Task: estimate the LAK on r2SCAN geometries result for R3m-phase InGaZnO4 doped on the Ga site at Te/(Te + Ga) = 11.1 at.% (1.4×10²¹ Te atoms/cm³) (crystal with Ga and Zn in separate layers, periodic array of neutral dopants, at the undoped r2SCAN lattice, site symmetry m, no spin-orbit coupling) (remark: not checked against measurements; another form is close in energy, and other methods may prefer it).
Answer: computed mean energy of the majority-spin Te p level in the gap above the valence band edge 1.54 eV, computed onset of the majority-spin Te p-derived gap state above the VBM 1.49 eV, computed top of the majority-spin-channel Te p defect band in the gap, referenced to the VBM 1.57 eV, in-gap Te p-level filling (majority spin) 100 % and Te projection of the majority-spin Te p-like in-gap band 50 %